First-principles data

Formula & Symmetry & Case & Theory & Calculated energy band gap [eV] \\
\hline
Zn2MgF6 & P-31m & under an applied pressure of 16 GPa & DD-RSH-CAM & 12.2 \\
antifluorite Be2Si & - & - & HISS & 0.0 \\
NbYP2 & R-3m & - & r²SCAN & 0.0 \\
ZrHfSe2Te2 & Cm & (100) biaxial strain, ε = -1.5% & r2SCAN+D3(BJ)-ATM & 0.0 \\
Zn2CdSSe2 & Cm & +1% uniaxial deformation along [100] & AM05 & 0.9 \\
ZrAg2K2S4 & C222 & - & HSE & 2.8 \\
BiSb5WO12 & P1 & - & GGA-PBEsol & 2.2 \\
PbMgCs2Cl6 & Fm-3m & - & r2SCAN50 & 7.4 \\